Computed values

| Formula | Symmetry | Case | Theory | Remark | Result |
|---|---|---|---|---|---|
| ordered Hf₀.₅Zr₀.₅O₂ | Pc, monoclinic | Ti replacing Hf adjacent to Mg replacing Hf (Ti_Hf–Mg_Hf), atomically ordered alloy, global-minimum geometry for each charge state q | DD-r2SCAN | the pair may not be bound; its two charges lie on unlike sites or axes; not checked against measurements | (2−/3−) thermodynamic transition level above the valence band edge 4.45 eV; pressure coefficient of ε(-2/-3) − EV 24 meV/GPa; pressure coefficient of the (-2/-3) transition level relative to the conduction band, as depth below the CBM -11 meV/GPa |
| O_N point defect near the interface of SiO₂ on Si₃N₄ | - | distance to interface 2 = 0.5 Å, in a-Si₃N₄, Si coordination number 3 | HISS | one site in one model; shallow levels aren't counted | stable charge state at the VBM of amorphous Si₃N₄ 1 e; stable defect charge for the Fermi level at the bottom of the conduction band of amorphous Si₃N₄ -1 e |
| the reactant complex of the gas-phase protolysis MoI4 + (CH3)3CNH2 → Mo((CH3)3CNH)I3 + HI | - | triplet | PBE0-D3(BJ)//ωB97X-D3(BJ) | not checked against measurements | relative enthalpy at 298 K (vs. separated reactants) -87.1 kJ mol⁻¹ |
| cyclo[CCCH2CH2CCCH2CH] adsorbed on Ir(100) | - | - | rev-vdW-DF2 | - | net atoms-in-molecules (AIM) charge of the adsorbate -0.63 e; work function shift on adsorption at 1 adsorbate per 1.19 nm² -0.95 eV; highest-frequency harmonic mode of the adsorbate 3044 cm⁻¹ |
| β-trisilicon tetranitride | P6₃/m, hexagonal | N vacancy adjacent to Hf replacing Si (V_N–Hf_Si), N site, CN = 3 (Si), d_avg = 1.73 Å, M = 0 μB (q = +3), 1 μB (q = +2), metastable at q = +2 | r2SCAN | one charge is never the lowest (negative U); one vibration describes it poorly; one charge would lose its carrier to a band; from an extrapolated curve; such barriers missed their lab check, and real ones can be far lower | Marcus barrier for conduction-band electron capture by the +3 charge state 2.15 eV; Marcus barrier height for hole trapping at the defect with charge +2 0.51 eV |
| monoclinic HfO2 | P21/c | N on O's site next to a vacancy of O, on the O site with 4 Hf neighbours at a mean 2.20 Å and the O site with 3 Hf neighbours at a mean 2.08 Å, net spin 0 μB at charge +1 and 1 μB at charge 0 | HSE06 | such values missed their lab check | Franck–Condon shift dFC in charge state +1, from the geometry of charge state 0 1.20 eV; S (q = +1, from the q = 0 geometry) 39; effective mode energy in charge state +1, one-dimensional +1/0 configuration coordinate 25 meV; Franck–Condon shift dFC in charge state 0, from the geometry of charge state +1 1.15 eV; S (q = 0, from the q = +1 geometry) 38; effective mode energy in charge state 0, one-dimensional +1/0 configuration coordinate 25 meV |
| elemental tantalum | Im3̄m, cubic | Re solute substituting for Ta at the edge dislocation with Burgers vector 1/2⟨111⟩, b = 1/2⟨111⟩, ξ ∥ ⟨112⟩, (110) glide plane, defect repeated periodically every 8.0 Å along the line | r2SCAN on PBEsol geometries | this method missed its lab check | Eb to the dislocation, positive if attractive 0.09 eV |
| amorphous InGaZnO4 of low density (4.75 g/cm³) | - | Ga atom (bonded to 4 O; 3.62 Å from the defect) at an O vacancy (charge +2; the missing O was bonded to 3 In and 1 Ga; nearest metals In at 2.0 Å, In at 2.2 Å, Ga at 2.4 Å, In at 2.8 Å and Zn at 3.6 Å) | LAK on r2SCAN geometries | such values missed their lab check; a learned potential made the glass; includes a lasting rearrangement of the glass | gallium-71 quadrupolar coupling C_Q -21.6 MHz |
| sapphire (aluminum(III) oxide) | - | Ni replacing Al (Ni_Al), total spin moment of 1 μB in the 0 charge state and 2 μB in the -1 charge state | HSE06 | - | ΔQ (0/-1) 1.39 amu^½ Å; largest atomic displacement between the 0 and -1 charge states 0.12 Å |
| interstitial H near the interface of nitrided SiO2 on Si(110) | - | 0.5 Å into the amorphous SiO2 from interface 1, bonded to 1 N at charge +1, bonded to 1 Si at charge -1 | HSE06 | one site in one model; one charge is only metastable; the H stays a proton, with its electrons on the stack's own atoms; this method missed its lab check | defect level (+1/0) above EV of silicon 1.60 eV; thermodynamic transition level (+1/0), energy below the conduction band minimum of Si -0.48 eV; ε(+1/0) − E_VBM, a-SiO₂ 5.09 eV; trap depth below the conduction band of amorphous SiO₂, +1/0 transition 2.38 eV |
| 4H-SiC(0001), with one OH on each top Si atom | - | ordered monolayer of the silanetriol C2H8O3Si (O-H* + R-Si(OH)3 → O-Si(OH)2R* + H2O, R = ethyl) | r2SCAN+rVV10 on rev-vdW-DF2 geometries | not checked against measurements; on the hexagonally stacked one of this polytype's two terraces; the silanes aren't cross-linked; a small difference, which magnifies errors | reaction energy per additional molecule as coverage goes from 3.49 to 4.07 nm⁻² (negative if favourable) 0.3 eV; reaction energy per additional molecule as coverage goes from 4.07 to 4.88 nm⁻² (negative if favourable) 2.3 eV |
| interstitial Ag in amorphous Si₄O₅N₂ | - | in charge state +2, EF = (E_VBM + E_CBM)/2, averaged over the most favourable site per cell | r2SCAN+rVV10 on r2SCAN geometries | not checked against measurements; a learned potential made the glass; charge or spin leaves the guest in some cells | insertion energy relative to bulk Ag 4.63 eV; solution energy referenced to the isolated Ag atom 1.46 eV |
| Y/P co-substituted Pca2₁ Hf₀.₅Zr₀.₅O₂ (Y on 6.25% of cation sites, P on 6.25% of cation sites) | - | 0 GPa, Hf₁₄Zr₁₄Y₂P₂O₆₄ quasirandom supercell, single configuration | r2SCAN | not checked against measurements | a-axis lattice parameter 5.311 Å; b-axis lattice parameter 5.064 Å; lattice constant c 5.104 Å |
| wurtzite GaN | P63mc | Fe on Ga's site next to interstitial Li, charge +1, spin 5/2, about Cs symmetry, nucleus: Ga with 4 N at 1.94 to 1.95 Å, 3.19 Å from the atom with the most spin, mean of 2 alike, the higher in isotropic coupling's size of 2 such | HSE06 | - | e²qQ/h for ⁶⁹Ga -2.94 MHz; nuclear quadrupole coupling asymmetry η 0.44; Voronoi atomic spin population ρ 0.009 electrons; s-orbital spin population in the atom's PAW sphere 0.002 electrons; PAW-sphere p spin population of the atom 0.004 electrons; d-orbital spin population in the atom's PAW sphere 0.004 electrons |
| zinc-blende InP | F-43m | P on In's site next to P on In's site, charge +2, atom: P with 4 P at 2.22 to 2.67 Å, part of the defect | r2SCAN ΔSCF | such values missed their lab check, which had only other elements; one k-point can split like atoms by about 0.3 eV | change in phosphorus 2p binding energy from its perfect-crystal value 2.37 eV; P 2p BE shift due to initial-state effects, relative to the perfect lattice 2.21 eV; core-hole screening component of the phosphorus 2p XPS chemical shift vs. the defect-free crystal 0.16 eV |
| monoclinic zirconium(IV) oxide | - | Sr replacing Zr adjacent to Si replacing Zr (Sr_Zr–Si_Zr), charge -2, C1 symmetry, local vibrational mode: the 3rd highest of 3, mainly a stretch of O-Si | HSE06 at r2SCAN's lattice | its lab check passed, but had no case like this; the structure may be metastable in r2SCAN | harmonic wavenumber 877 cm⁻¹ |
| clean Ge(001)-2×1 | - | reaction SiH2Br2(g) → SiH2Br* + Br* (dissociative adsorption; the two halves go to facing atoms of two dimer rows) at whichever two nearby dimer atoms give the lowest path (bare Ge and bare Ge), 2.56 nm² cell | r2SCAN+rVV10 | - | zero-point correction to E_ads before reaction 0.01 eV; zero-point correction to ΔE_rxn, from the separated reactants to the product 0.01 eV |
| cubic SrTiO3 (Pm-3m) with Nb on 12.5% of the Ti sites (2.1×10²¹ cm⁻³) | - | periodic array of neutral dopants, at the undoped r2SCAN lattice, no spin-orbit coupling | LAK on r2SCAN geometries | not checked against measurements; forms that distort the whole host were lower | rms electron–impurity matrix element times supercell volume at momentum transfer 0.80 Å⁻¹, 0.09 eV from the band edge 39 eV Å³ |
| amorphous indium gallium zinc oxide with an atomic ratio of In:Ga:Zn = 10:1:1 | - | O atom (bonded to 2 In and 1 Ga; 3.94 Å from the defect) at an O vacancy (charge +2; the missing O was bonded to 4 In; nearest metals In at 2.2 Å, In at 2.4 Å, In at 2.7 Å, In at 2.8 Å and In at 3.5 Å) | HSE06 on r2SCAN geometries | such values missed their lab check; a learned potential made the glass | oxygen-17 quadrupolar coupling C_Q 5.61 MHz |
| NiCl₂* → NiCl* + Cl* on Al/Ni-terminated NiAl(110) with 7.5 preadsorbed CH₃ per nm² | - | in-plane cell area 0.94 nm² | harmonic transition-state theory on optB88-vdW//rev-vdW-DF2 | the same calculation in rev-vdW-DF2 missed its lab check on clean surfaces' barriers; the layer rearranges into a lower form than its reference; an adsorbed state may be short-lived; the layer has a lower arrangement that the search missed; the saddle has no imaginary mode on a rigid slab; the layer rearranges into a higher form than its reference, and a lower one may exist; the barrier may be too low, as DFT didn't follow the whole path | base-10 logarithm of the per-site reverse rate constant in s⁻¹ at 300 °C and unit coverages -0.8 |
| Ni3Sn4 | C2/m | - | r2SCAN + Boltzmann transport | this method missed its lab check | electron–phonon-limited resistivity ρxx(295 K) along a 20.3 μΩ·cm; yy component of the phonon-limited resistivity tensor at T = 295 K, b direction 9.26 μΩ·cm; phonon-limited resistivity at 295 K, zz component 17.0 μΩ·cm; ρxz at 295 K (phonon-limited) 6.32 μΩ·cm; ρph,avg at 295 K (average over directions) 13.0 μΩ·cm |
| Al(C₂H₅)₃ adsorbed on an Al₃Sc(111) surface terminated by aluminum and scandium and already carrying 2.5 cyclopentadienyl ligands per square nanometer | - | in-plane cell area 2.03 nm² | optB88-vdW//rev-vdW-DF2 | the same calculation in rev-vdW-DF2 missed its lab check on clean surfaces; the surface itself rearranges; the clean surface's cell may differ in width | change in E_ads with respect to the pristine surface (positive = less strongly bound) 0.30 eV |
| an adlayer of AlF on Al-terminated D023-ZrAl3(110) | - | 1.47 nm² cell | r2SCAN+rVV10//rev-vdW-DF2 | not checked against measurements | E_ads per adsorbate at 0.7 nm⁻² (average, negative = bound) -2.05 eV; E_ads per adsorbate at 10.2 nm⁻² (average, negative = bound) -2.42 eV; E_ads per adsorbate at 12.2 nm⁻² (average, negative = bound) -2.36 eV; E_ads per adsorbate at 12.9 nm⁻² (average, negative = bound) -2.32 eV; E_ads per adsorbate at 13.6 nm⁻² (average, negative = bound) -2.29 eV |
| alpha-quartz silicon(IV) oxide | - | Mg replacing Si adjacent to F replacing O (Mg_Si–F_O), total spin moment of 0 μB in the +1 charge state and 1 μB in the 0 charge state | r2SCAN | it has rearranged away from the named sites; the spin is unsure; one charge would lose its carrier to a band | ΔQ (+1/0) 13.29 amu^½ Å; largest atomic displacement between the +1 and 0 charge states 1.53 Å |
| the aqueous cleavage of the Ga-As bond of GaCl2(H2O)-AsH2 (a cluster model of GaAs) by OH⁻ | - | 3 further explicit waters, etchant at 1 mol/L, hydrolysis | ωB97M-V/SMD//B3LYP-D4 | this method missed its lab check; includes the metal's uptake of water; the metal may hold too few waters | first transition-state electronic energy relative to the reactant asymptote (Ga–O formation, Ga–As scission) -27.2 kJ mol⁻¹ |
| ordered Mg₀.₇₅Cd₀.₂₅Te | P4̄3m, cubic | Ta replacing Mg (Ta_Mg), atomically ordered alloy | r2SCAN+rVV10 | - | minimum Ta–Te interatomic distance in charge state +3 2.65 Å; off-center distance of the Ta dopant, charge state +3 0.02 Å; minimum Ta–Te interatomic distance in charge state +2 2.70 Å; off-center distance of the Ta dopant, charge state +2 0.01 Å; minimum Ta–Te interatomic distance in charge state +1 2.76 Å; off-center distance of the Ta dopant, charge state +1 0.01 Å |
| hydroxylated wurtzite ZnO(0001) (5.6 bridging OH/nm²) | - | surface Zn atom (bonded to 4 O; 1.3 Å below the adsorbate-free surface's top heavy atom; one of 2 alike) beside reacted HCl (split into Cl (on Zn) and H (on O)), areal coverage of 0.92 per square nanometer | r2SCAN on r2SCAN+rVV10 geometries | the slab has an unscreened polarization field; other products may be lower | atoms-in-molecules (AIM) charge on Zn in the ground state 1.28 e; Bader charge on Zn in the core-hole state, including the charge of the hole 1.85 e; range (max − min) of Zn 2p3/2 shifts over like atoms in the initial-state approximation 0.07 eV |
| cubic yttrium sesquioxide | Ia3̄, cubic | O vacancy adjacent to Zr replacing Y (V_O–Zr_Y), lowest formation energy configuration for each q | DD-r2SCAN | not checked against measurements | (1+/0) thermodynamic transition level above the valence band edge 5.67 eV; pressure coefficient of ε(+1/0) − EV 17 meV/GPa; pressure coefficient of the (+1/0) transition level relative to the conduction band, as depth below the CBM 12 meV/GPa |
| bare Cu(100) | - | ordered monolayer of the alcohol C18H38O (R-OH → RO* + ½ H2, R = octadecyl) | optB88-vdW on rev-vdW-DF2 geometries | not checked against measurements; a small difference, which magnifies errors | reaction energy per additional molecule as coverage goes from 3.94 to 4.51 nm⁻² (negative if favourable) -2.7 eV; reaction energy per additional molecule as coverage goes from 4.51 to 5.26 nm⁻² (negative if favourable) -2.7 eV |
| gaseous Cr(OAc)3⁺ | - | cation of: tris(acetato)chromium | ωB97M-V//ωB97X-D3(BJ) | - | lowest-energy spin multiplicity 3 |
| regular Ge-O bond near the Al₂O₃/Ge(001) interface | - | 0.1 Å into the amorphous Al2O3 from interface 1, the upper (001) face of Ge against Al2O3, total charge 0, reaction: Ge-O + H2 → Ge-H + H-O | r2SCAN + harmonic transition-state theory | one path at one site in one model; only H's modes are counted; no tunnelling; not checked against measurements | ratio of forward rate constants for H and D, kf(H)/kf(D), at 125 °C 1.5; ratio of forward rate constants for H and D, kf(H)/kf(D), at 400 °C 1.6; factor by which the reverse reaction is faster with hydrogen than with deuterium at 125 °C 2.2; factor by which the reverse reaction is faster with hydrogen than with deuterium at 400 °C 1.6 |
| structurally distorted (100)-oriented cubic TaN with a bare surface | - | C atom (bonded to 3 F and C) of intact adsorbed CF3COOH, areal coverage of 0.65 per square nanometer | r2SCAN ΔSCF on r2SCAN+rVV10 geometries | its lab check passed, but had no case like this; the thin slab distorts; the surface is metastable, as it has a lower form; the slab is probably too thin, so it may be 0.4 eV off | C 1s core-level binding energy relative to EF (calibrated against one experimental peak) 292.00 eV |